Computed values

When gaseous Ir(PF3)⁻ (singlet, anion of: (trifluorophosphine)iridium) is calculated with ωB97X-D3(BJ) (remark: a ground state's spin is unsure), the d(Ir–P) is 1.994 angstrom.